Computed values

According to the RPA on a reaction (on r2SCAN's orbitals), In₂GeTe₄ (I4̄, no. 82) has a RPA-computed energy cost of separating out solid Te of -0.69 eV per Te atom.
According to the RPA on a reaction (on r2SCAN's orbitals), CaGeTe₂ (R3̄m, no. 166) (reaction: release_Te) has a RPA-computed energy cost of separating out solid Te of -0.45 eV per Te atom.